Simulation summary

Formula, Case, Functional, Remark, Result
"(100) surface of Si₀.₅Ge₀.₅ whose dimers each carry OH on silicon and H on germanium, on alternate sides of the row", "etch step (*GeH)(*Si)2Si(OH) + HF(g) → (*GeH)(*Si)2SiF + H2O(g) (HF replacing OH), at the Si that starts bonded to O at 1.66, Si at 2.35, Si at 2.36 and Ge at 2.47 Å, whose 1.66 Å bond breaks, 1.22 nm² cell", r²SCAN+rVV10, one random arrangement of the alloy, "change in the cell's outward dipole (at the transition state, from the surface before the step) 0.09 e Å; Hirshfeld charge of the reacting Si atom (at the transition state) 0.17 e; Hirshfeld charge of the reacting O atom (at the transition state) -0.16 e; Hirshfeld charge of the reacting F atom (at the transition state) -0.26 e; Hirshfeld charge of the reacting H atom (at the transition state) 0.14 e; change in the cell's outward dipole (after the step, with any gaseous product gone, from the surface before the step) -0.13 e Å"
"fluorinated α-Al₂O₃(11̄02) (8.2 nm⁻² terminal F, 8.2 nm⁻² bridging F)", "etch step *AlF + *O + HF(g) + HF(g) → *AlF-F + *O-H + HF(g), where F is shared with Al (HF splitting its H-F bond over AlF and O, with a second HF as the proton's relay), at a site with one Al that starts bonded to O at 1.83, O at 1.85, O at 1.88, O at 1.94, O at 2.00 and F at 1.93 Å, 1.22 nm² cell", r²SCAN+rVV10, "the saddle covers only a later part of the step; the surface is metastable, as it has a lower form", "change in the cell's outward dipole (at the transition state, from the surface before the step) 1.29 e Å"
dimerized silicon (100)-(2×1) with one Si–H bond per dimer atom, "reaction Si-H* + Al2Me6 → Si-Al2Me5* + CH4 (ligand exchange on a hydrogen-ended surface), 1.18 nm² cell", r²SCAN+rVV10, -, "change in the cell's outward dipole (at the transition state, from the surface before the step) 0.53 e Å; Hirshfeld charge of the reacting Si atom (at the transition state) -0.02 e; Hirshfeld charge of the reacting H atom (at the transition state) 0.00 e; Hirshfeld charge of the reacting Al atom (at the transition state) 0.43 e; change in the cell's outward dipole (after the step, with any gaseous product gone, from the surface before the step) 0.23 e Å"
α-cristobalite SiO2(101) with 4.9 single silanols per nm², "reaction O-SiHCl2* + N2O → O-SiCl2(OH)* + N2 (oxidant's insertion; following O-H* + SiHCl3 → O-SiHCl2* + HCl; the grafted Si is bonded to one O of the surface), 1.63 nm² cell", r²SCAN+rVV10, -, "change in the cell's outward dipole (after the step, with any gaseous product gone, from the surface before the step) 0.28 e Å"